Crystal  Case  Theory  Remark  ΔE_ads per adsorbate (mean, 4.0 nm^-2, negative = exothermic) [eV]
adsorbed layer of 1,3-C6H8 on Rh(111)  1.01 nm² cell, chd: 1,3-cyclohexadiene  RPBE//rev-vdW-DF2  not checked against measurements; a forced packing, past saturation  0.73